Computed values

[RPBE ΔSCF on r2SCAN+rVV10 geometries] adsorbate-free Ir (111) facet, surface Ir atom (bonded to H and 9 Ir; level with the adsorbate-free surface's top heavy atom; one of 2 alike) beside reacted SiH2(NHtBu)2 (split into C8H20N2Si (on Ir) and 2 × H (on Ir)), adsorbate coverage of 0.63 per nm² (remark: its lab check passed, but had no case like this; other products may be lower): Ir 4f7/2 binding energy (referenced to the Fermi level, calibrated to one measured line) = 60.35 eV, ΔEB(Ir 4f7/2) relative to the substrate line = -0.46 eV